DFT-HSE06 run on C_i near SiO2/4H-SiC on the polar (0001) and (0001̄) faces (model 3), 0.6 Å into the amorphous SiO2 from interface 2, the C face, (000-1), of 4H-SiC against SiO2, bonded to 1 C + 1 O at charge +2, bonded to 1 C + 1 H + 1 O + 1 Si at charge -2 (remark: one site in one model; a charge may be bound only by the small cell) finished: net spin moment (charge state -1) = 1 μB, length of the C atom's shortest bond, to O (charge state -1) = 1.273 Å, intrinsic atomic orbital (IAO) charge of the C atom (charge state -1) = -0.14 e, largest Hirshfeld spin of one atom, on C (charge state -1) = 0.25 μB